Computed values

When monoclinic In5Ir2 [C2/c] is calculated with r2SCAN, the elastic tensor component C44 is 53.0 GPa, the elastic tensor component C55 is 57.1 GPa, the elastic tensor component C66 is 29.4 GPa, the elastic tensor component C15 is 3.4 GPa, the elastic tensor component C25 is 4.6 GPa and the elastic tensor component C35 is 36.8 GPa.